Computed values

With r2SCAN, we obtain for Ba₂PbO₃ in P2₁3 a V/N of 23.5 Å³ per atom.
With r2SCAN, we obtain for MgNiPt₅Au₃ in C2/m a largest local moment of 1.16 μ_B, a saturation magnetisation μ_0M_s of 0.00 T, a magnitude of the spin polarization at the Fermi level of 0.00 % and an energy of the lowest non-ferromagnetic order relative to the ferromagnetic state of -5 meV per magnetic atom.
Calculations on MgCrPt2 in P4/mmm with r2SCAN yield a shear elastic modulus of 71 GPa and an E of 185 GPa.
Calculations on the (110) surface of ZrGeSi in Fdd2 with r2SCAN yield a surface energy of 1.50 J/m^2.